First-principles data

r²SCAN predicts that tetragonal NdRh₂Ge₂ (neodymium rhodium germanide) [I4/mmm] has a ρ_calc of 9.10 g/cm3, an E_compound − E_competing phases of -65 meV/atom and a density of states at the Fermi level of 0.54 per eV per atom.
r²SCAN gives Ni31Ge6Si6 [P321] a ρ_calc of 8.50 g/cm3 and an E_compound − E_competing phases of 17 meV/atom.
r²SCAN predicts that ErBiGeO5 [Pbca] has a ρ_calc of 7.93 g/cm3 and an E_compound − E_competing phases of -23 meV/atom.
r²SCAN predicts that PbTaF7 [P-1] has a ρ_calc of 6.75 g/cm3, an E_compound − E_competing phases of 16 meV/atom and an atomization energy per atom of 5.11 eV per atom.
r²SCAN gives MnBi2 [I4/mcm] a ρ_calc of 10.37 g/cm3, an E_compound − E_competing phases of 123 meV/atom, an atomization energy per atom of 2.50 eV per atom and a density of states at the Fermi level of 0.46 per eV per atom.
r2SCAN+rVV10 predicts that hexagonal Ba₅P₃Cl [P6₃/mcm] has a ρ_calc of 4.69 g/cm3, an E_compound − E_competing phases of 33 meV/atom and an atomization energy per atom of 4.14 eV per atom.
r²SCAN predicts that C15 LaNi₂ has a ρ_calc of 8.71 g/cm3, an E_compound − E_competing phases of 25 meV/atom, an atomization energy per atom of 4.66 eV per atom and a density of states at the Fermi level of 0.50 per eV per atom.
r2SCAN+rVV10 predicts that hexagonal YHTe [P-6m2] has a ρ_calc of 6.22 g/cm3, an E_compound − E_competing phases of -107 meV/atom and an atomization energy per atom of 4.43 eV per atom.